DFT results

Task: estimate the r2SCAN+D3(BJ)-ATM result for Si incorporated on the Al sublattice (site 2 of 3) in In₄Al₃P₃As₄ in Cm (1 in 9).
Answer: calculated HOMO-LUMO gap 0.000 eV

Task: estimate the DFT-PBEsol result for a neutral F interstitial in Mg2Cd4S3Se3 in P2/m (24-atom cell) (remark: doubtful: the moment doesn't fit the electron count, so bands are partly filled on this k-mesh).
Answer: calculated HOMO-LUMO gap 0.000 eV

Q: What does DFT-PBEsol give for a neutral Sn-on-Ge antisite in ordered Sn₀.₂₅Ge₀.₁₂₅Si₀.₆₂₅ in Cmm2 (32-atom cell)?
A: The calculated HOMO-LUMO gap is 0.104 eV.

Q: What does DFT-PBEsol give for Mg incorporated on the Co sublattice in Ca₃ScCoO₆ in R3̄c (1 in 4)?
A: The calculated HOMO-LUMO gap is 0.000 eV.

Task: estimate the HISS+SOC result for ordered NbAs₀.₅P₀.₅ in C2.
Answer: calculated HOMO-LUMO gap 0.000 eV

Q: What does DFT-PBEsol give for CrAl in Pnma?
A: The calculated HOMO-LUMO gap is 0.000 eV.

Q: What does DD-r2SCANH give for a neutral vacant P site (site 5 of 5) in Ga₅AlNP₅ in Pm (24-atom cell)?
A: The calculated HOMO-LUMO gap is 0.000 eV.

Q: What does GFN1-xTB (tight binding) give for a neutral Si-on-Sn antisite in ordered Si₀.₅Ge₀.₃₇₅Sn₀.₁₂₅ in Amm2 (32-atom cell)?
A: The calculated HOMO-LUMO gap is 0.179 eV.

Task: estimate the DFT (r2SCAN) result for a neutral vacant Al site (next to 2 P and 2 Sb) in Al₄P₂AsSb in Amm2 (32-atom cell).
Answer: calculated HOMO-LUMO gap 0.000 eV

Task: estimate the hybrid DFT (HSE06) result for Mg incorporated on the Ag sublattice in BaAgBi in P4/nmm (1 in 8).
Answer: calculated HOMO-LUMO gap 0.000 eV

Task: estimate the DFT-PBEsol result for In₂Ga₆As₅Sb₃ in P3m1.
Answer: calculated HOMO-LUMO gap 0.000 eV

Q: What does DFT-PBEsol give for a neutral Ge-on-Te antisite (site 1 of 5) in ordered GeS₀.₃₇₅Te₀.₆₂₅ in Pm (32-atom cell)?
A: The calculated HOMO-LUMO gap is 0.000 eV.

Task: estimate the DD-r2SCANH result for Au substituting for Zn (site 4 of 4) in Zn4STe3 in P3m1 (1 in 16).
Answer: calculated HOMO-LUMO gap 0.000 eV

Task: estimate the BLYP result for Hg2STe in P-4m2.
Answer: calculated HOMO-LUMO gap 0.000 eV

Task: estimate the DD-PBE0 result for W incorporated on the Sn sublattice in stannite-type AZTS (1 in 4) (remark: doubtful: the moment doesn't fit the electron count, so bands are partly filled on this k-mesh).
Answer: calculated HOMO-LUMO gap 0.000 eV, total spin moment ms of the cell 1.75 Bohr magnetons and largest local magnetic moment (spin contribution) 0.998 Bohr magnetons

Task: estimate the SCAN0 result for Ca incorporated on the K sublattice (site 1 of 2) in K₂BaSnI₆ in R3 (1 in 6).
Answer: calculated HOMO-LUMO gap 2.687 eV, total spin moment ms of the cell 1 Bohr magnetons and largest local magnetic moment (spin contribution) 0.379 Bohr magnetons

Q: What does DFT-PBEsol give for S incorporated on the P sublattice in RuAsP in P2/m (25% S)?
A: The calculated HOMO-LUMO gap is 0.000 eV.

Task: estimate the PBEsol+D3(BJ) result for a neutral vacant Ba site in BaLaNO in Pmc2₁ (32-atom cell).
Answer: calculated HOMO-LUMO gap 0.000 eV

Task: estimate the evGW@r2SCAN result for a neutral N interstitial in NaBa₄B₃N₆ in Im3̄m (28-atom cell).
Answer: calculated HOMO-LUMO gap 2.606 eV

Q: What does hybrid DFT (HSE06) give for a neutral Ag-on-Pt antisite (6-fold site) in Pt2AgSe3 in P-3m1 (36-atom cell)?
A: The calculated HOMO-LUMO gap is 0.000 eV.

Task: estimate the DD-r2SCANH result for B incorporated on the Zn sublattice (site 2 of 3) in Zn₃S₂Se in P2₁ (1 in 12).
Answer: calculated HOMO-LUMO gap 0.000 eV

Q: What does B3LYP give for Cl substituting for O in Cs3MoO3F3 in R3 (1 in 9)?
A: The calculated HOMO-LUMO gap is 2.965 eV and the total spin moment ms of the cell is 1 Bohr magnetons.

Task: estimate the AM05 result for a neutral vacant Si site (site 3 of 3) in ordered Ge₀.₇₅Si₀.₂₅ in P3 (72-atom cell).
Answer: calculated HOMO-LUMO gap 0.000 eV

Task: estimate the hybrid DFT (HSE06) result for Te incorporated on the Zn sublattice in wurtzite zinc monoxide in P6₃mc (5.56% Te).
Answer: calculated HOMO-LUMO gap 1.262 eV

Task: estimate the DFT (LDA) result for CdZn3S2Te2 in Pm.
Answer: calculated HOMO-LUMO gap 0.193 eV

Q: What does hybrid DFT (HSE06) give for Se substituting for As (site 3 of 7) in In6GaAs7 in Cm (1 in 21)?
A: The calculated HOMO-LUMO gap is 0.000 eV.

Q: What does r2SCAN+D3(BJ) give for a neutral vacant In site in CuInHf₂O₆ in R3 (40-atom cell)?
A: The calculated HOMO-LUMO gap is 0.000 eV.

Task: estimate the hybrid DFT (HSE06) result for a neutral Ge interstitial in CoGeTe in Pbca (24-atom cell).
Answer: calculated HOMO-LUMO gap 0.000 eV

Q: What does hybrid DFT (HSE06) give for a neutral vacant Cd site in cadmium gallium oxide (CdGa₂O₄) in P4̄2m (28-atom cell)?
A: The calculated HOMO-LUMO gap is 2.047 eV, the total spin moment ms of the cell is 2 Bohr magnetons and the largest local magnetic moment (spin contribution) is 0.429 Bohr magnetons.

Task: estimate the DFT (LDA) result for I incorporated on the S sublattice (site 4 of 4) in bismuth disulfide (BiS₂) in C2/m (1 in 24).
Answer: calculated HOMO-LUMO gap 0.155 eV

Task: estimate the hybrid DFT (HSE06) result for a neutral Br vacancy (2-fold site) in K2RuBr6 in C2/m (36-atom cell).
Answer: calculated HOMO-LUMO gap 0.420 eV, total spin moment ms of the cell 7 Bohr magnetons and largest local magnetic moment (spin contribution) 1.624 Bohr magnetons

Q: What does TM give for YPt₂B in P3₂12?
A: The calculated HOMO-LUMO gap is 0.000 eV.